DFT results

## triclinic C₁₁H₁₂ClNO₄ in No. 2
r²SCAN+rVV10 results
cell volume per atom: 9.3 A^3/atom

## orthorhombic MgRh₆Ga₅ in No. 71
r²SCAN results
cell volume per atom: 13.6 A^3/atom

## Rb3(AsF6)Cl2 in C2/m
r²SCAN results
cell volume per atom: 24.6 A^3/atom

## AmTa3O9 in P21/m
r²SCAN results
cell volume per atom: 12.8 A^3/atom

## orthorhombic La₃Zn₄Ga₄ in No. 71
r²SCAN results
cell volume per atom: 21.8 A^3/atom

## triclinic KLiBi₂F₈ in No. 2
r²SCAN results
cell volume per atom: 15.3 A^3/atom

## orthorhombic LaPd₅As₂ in No. 71
r²SCAN results
cell volume per atom: 18.0 A^3/atom

## rhombohedral BaRh₂Zn in No. 166
r²SCAN results
cell volume per atom: 23.5 A^3/atom

## tetragonal Pt₂Ge in No. 129
r²SCAN results
cell volume per atom: 15.9 A^3/atom

## tetragonal HoAgSe₂ in No. 109
r²SCAN results
cell volume per atom: 24.4 A^3/atom

## orthorhombic BaPd₂In in No. 59
r²SCAN results
cell volume per atom: 25.9 A^3/atom

## double perovskite Sr₂YMoO₆
r²SCAN+U results
cell volume per atom: 13.9 A^3/atom

## Sr2CuO2IBr in I4mm
r²SCAN+U+rVV10 results
cell volume per atom: 21.2 A^3/atom

## monoclinic Ag₃ThI₂Cl₆ in No. 12
r²SCAN+rVV10 results
cell volume per atom: 28.5 A^3/atom

## tetragonal CaAl₂Se₄ in No. 125
r²SCAN+rVV10 results
cell volume per atom: 24.8 A^3/atom

## Li4P4O8N4H4·4H2O in P-1
r²SCAN results
cell volume per atom: 9.5 A^3/atom

## monoclinic K₂MgNp₃O₁₂ in No. 12
r²SCAN results
cell volume per atom: 17.5 A^3/atom

## TbPSe4 in P-1
r²SCAN+rVV10 results
cell volume per atom: 27.0 A^3/atom

## orthorhombic ZrVAs in No. 62
r²SCAN results
cell volume per atom: 16.7 A^3/atom

## monoclinic Li₃CeZr₂S₆ in No. 12
r²SCAN results
cell volume per atom: 19.1 A^3/atom

## tetragonal Mg₄RhPt₃ in No. 139
r²SCAN results
cell volume per atom: 15.2 A^3/atom

## tetragonal Hf₂Ni₃Zn in No. 99
r²SCAN results
cell volume per atom: 14.5 A^3/atom

## tetragonal KIn₂I₃ in No. 139
r²SCAN+rVV10 results
cell volume per atom: 41.5 A^3/atom

## HfMnC in P-62m
r²SCAN results
cell volume per atom: 11.1 A^3/atom